Calculated properties

ZnSc2O4 [Fd-3m], -1% biaxial strain in the (001) plane | DFT (PBEsol) | crystal density 4.479 g/cm^3 | average distance from each atom to its closest neighbor 2.030 Å | shortest center-to-vertex distance in the Sc coordination polyhedron 2.090 Å | longest center-to-vertex distance in the Sc coordination polyhedron 2.103 Å | strain along the (001) plane normal 1.011 %
rock salt KI, uniaxially strained by -1.5% along [110] | DFT (PBEsol) | crystal density 3.210 g/cm^3 | average distance from each atom to its closest neighbor 3.498 Å | shortest center-to-vertex distance in the K coordination polyhedron 3.498 Å | longest center-to-vertex distance in the K coordination polyhedron 3.509 Å | mean ε_trans 0.516 % [experiment: unstrained KI (Fm-3m): density = 3.13 g/cm³ (theoretical density)]
Nb1 S2 Se2 W1 [#187] | PBE+D3(BJ) | crystal density 7.216 g/cm^3 | average distance from each atom to its closest neighbor 2.499 Å | lattice parameter a 3.288 Å | unit-cell edge length c 12.26 Å | mean distance d_avg of the 6 nearest atoms from the Nb site 2.462 Å
KGaO2 [P4/mmm] | rev-vdW-DF2 | crystal density 3.936 g/cm^3 | average distance from each atom to its closest neighbor 2.138 Å | lattice parameter a 3.848 Å | unit-cell edge length c 4.012 Å | mean distance d_avg of the 4 nearest atoms from the K site 2.780 Å [experiment: KGaO2 (Pbca): density = 3.78 g/cm³]
barium zinc tungsten oxide Ba2ZnWO6 [#225], uniaxially strained by -1.2% along [110] | DFT (PBEsol) | crystal density 7.815 g/cm^3 | average distance from each atom to its closest neighbor 2.125 Å | shortest center-to-vertex distance in the O coordination polyhedron 1.927 Å | longest center-to-vertex distance in the O coordination polyhedron 2.141 Å | mean ε_trans 0.371 %
indium gallium arsenide In2GaAs3 [#156] | DFT (PBEsol) | crystal density 5.504 g/cm^3 | average distance from each atom to its closest neighbor 2.541 Å | lattice parameter a 4.204 Å | unit-cell edge length c 10.33 Å | mean distance d_avg of the 4 nearest atoms from the As site 2.578 Å
lead beryllium sulfide PbBeS2 [#166] | DFT (PBE) | crystal density 6.187 g/cm^3 | average distance from each atom to its closest neighbor 2.553 Å | lattice parameter a 3.644 Å | unit-cell edge length c 19.62 Å | mean distance d_avg of the 6 nearest atoms from the Be site 2.419 Å
lead zirconium titanium oxide Pb2ZrTiO6 [#225] | DFT (PBEsol) | crystal density 8.251 g/cm^3 | average distance from each atom to its closest neighbor 2.144 Å | lattice parameter a 8.056 Å | mean distance d_avg of the 12 nearest atoms from the Pb site 2.849 Å
thallium bismuth tungsten oxide TlBiW2O6 [#25] | DFT (r2SCAN) | crystal density 11.02 g/cm^3 | average distance from each atom to its closest neighbor 2.111 Å | lattice parameter a 4.148 Å | unit-cell parameter b 8.105 Å | unit-cell edge length c 3.931 Å | mean distance d_avg of the 6 nearest atoms from the W site 2.034 Å
intermetallic NbMnCoGa [#216] | DFT (PBEsol) | crystal density 9.066 g/cm^3 | average distance from each atom to its closest neighbor 2.543 Å | lattice parameter a 5.873 Å | mean distance d_avg of the 8 nearest atoms from the Ga site 2.543 Å
IrAl3 [Pm-3m] | DFT (PBEsol) | crystal density 7.960 g/cm^3 | average distance from each atom to its closest neighbor 2.721 Å | lattice parameter a 3.848 Å | mean distance d_avg of the 12 nearest atoms from the Ir site 2.721 Å
1T-MnTe2 | rev-vdW-DF2 | crystal density 6.840 g/cm^3 | average distance from each atom to its closest neighbor 2.672 Å | lattice parameter a 3.799 Å | unit-cell edge length c 6.024 Å | min. NN distance for Mn 2.672 Å [experiment: MnTe2 (Pa-3): density = 6.15 g/cm³ (from lattice constant)]
intermetallic YGa3 [#194] | DFT (PBEsol) | crystal density 6.606 g/cm^3 | lattice parameter a 6.197 Å | unit-cell edge length c 4.506 Å | mean distance d_avg of the 12 nearest atoms from the Y site 3.054 Å
B2 In1 N3 [#187] | rev-vdW-DF2 | crystal density 3.881 g/cm^3 | average distance from each atom to its closest neighbor 1.770 Å | lattice parameter a 3.067 Å | unit-cell edge length c 18.75 Å | mean distance d_avg of the 3 nearest atoms from the In site 1.770 Å
In2 N1 Se1 [#166] | DFT (PBE) | crystal density 7.187 g/cm^3 | average distance from each atom to its closest neighbor 2.570 Å | lattice parameter a 3.699 Å | unit-cell edge length c 18.87 Å | mean distance d_avg of the 6 nearest atoms from the Se site 2.853 Å
lanthanum scandium hafnium oxide LaScHf2O7 [#71], C2 ordering, 67% unlike pairs | DFT (PBEsol) (remark: doubtful: the cells may differ in a second way, such as a distortion that only some of them made, so their differences needn't come from the stated change) | crystal density 7.920 g/cm^3 | average distance from each atom to its closest neighbor 2.102 Å | lattice parameter a 7.106 Å | unit-cell parameter b 7.302 Å | unit-cell edge length c 10.55 Å
titanium zirconium vanadium silicide TiZrVSi6 [#3] | DFT (r2SCAN) | crystal density 4.591 g/cm^3 | average distance from each atom to its closest neighbor 2.542 Å | lattice parameter a 4.736 Å | unit-cell parameter b 6.584 Å | unit-cell edge length c 4.767 Å | angle between the a and c axes of the conventional cell 119.3 deg
AgH2N [I-4] | DFT (PBEsol) | crystal density 4.713 g/cm^3 | average distance from each atom to its closest neighbor 1.356 Å | lattice parameter a 5.141 Å | unit-cell edge length c 13.21 Å | mean radius of the first coordination shell around the silver site 2.716 Å
gold indium bromide AuInBr4 [#156] | PBE+D3(BJ) | crystal density 6.266 g/cm^3 | average distance from each atom to its closest neighbor 2.827 Å | lattice parameter a 4.067 Å | unit-cell edge length c 11.68 Å | mean distance d_avg of the 6 nearest atoms from the Au site 2.771 Å
tetragonal SnTiO3 | DFT (PBEsol) | crystal density 5.515 g/cm^3 | average distance from each atom to its closest neighbor 1.952 Å | lattice parameter a 3.797 Å | unit-cell edge length c 4.482 Å | mean distance d_avg of the 12 nearest atoms from the Sn site 2.822 Å
intermetallic ErNi4Ag [#216], -1.5% (001) biaxial strain | DFT (PBEsol) | crystal density 10.67 g/cm^3 | average distance from each atom to its closest neighbor 2.517 Å | shortest center-to-vertex distance in the Ag coordination polyhedron 2.804 Å | longest center-to-vertex distance in the Ag coordination polyhedron 2.954 Å | strain along the (001) plane normal 1.611 %
Hf2 O8 Si1 Sn1 [#44] | DFT (PBEsol) | crystal density 7.827 g/cm^3 | average distance from each atom to its closest neighbor 1.908 Å | lattice parameter a 6.542 Å | unit-cell parameter b 6.641 Å | unit-cell edge length c 6.170 Å | mean distance d_avg of the 6 nearest atoms from the Hf site 2.066 Å
indium aluminum arsenide In2AlAs3 [#9] | DFT (PBE) | crystal density 4.872 g/cm^3 | average distance from each atom to its closest neighbor 2.546 Å | lattice parameter a 7.376 Å | unit-cell parameter b 12.79 Å | unit-cell edge length c 7.371 Å | angle between the a and c axes of the conventional cell 109.3 deg
gadolinium scandium aluminum nitride GdScAlN3 [#44] | DFT (LDA) | crystal density 6.572 g/cm^3 | average distance from each atom to its closest neighbor 2.140 Å | lattice parameter a 3.127 Å | unit-cell parameter b 4.639 Å | unit-cell edge length c 9.448 Å | mean distance d_avg of the 6 nearest atoms from the Gd site 2.337 Å